Al6FeSi2(10-10) slab (P-62m), d_slab = 17.3 Å by HSE06 -> calculated band gap 0.0 eV
AlHf6N(11-20) slab (R-3), d_slab = 8.3 Å by mBEEF -> calculated band gap 0.0 eV